With HSE06, we obtain for Ca on Al's site next to Ge on Al's site in wurtzite AlN (P63mc) (charge +1, spin 1/2, about C1 symmetry, nucleus: N with 4 Al at 1.86 to 1.91 Å, 2.78 Å from the atom with the most spin) a ¹⁴N principal hyperfine coupling constant (smallest in magnitude) of 0.87 MHz, an intermediate-magnitude principal value of the ¹⁴N hyperfine tensor of 0.88 MHz, a principal ¹⁴N hyperfine coupling constant of largest magnitude of 10.4 MHz and a part of the ¹⁴N hyperfine constant a_iso due to core-electron spin polarization of -3.00 MHz.
Calculations on a nitrogen-on-boron antisite in c-BN (charge +1, spin 1/2, about C3v symmetry, nucleus: N with 4 B at 1.55 to 1.57 Å, 2.4 Å from the atom with the most spin, mean of 3 alike) with HSE06 yield a ¹⁴N principal hyperfine coupling constant (smallest in magnitude) of 4.73 MHz, an intermediate-magnitude principal value of the ¹⁴N hyperfine tensor of 4.76 MHz, a principal ¹⁴N hyperfine coupling constant of largest magnitude of 9.02 MHz and a part of the ¹⁴N hyperfine constant a_iso due to core-electron spin polarization of -1.13 MHz.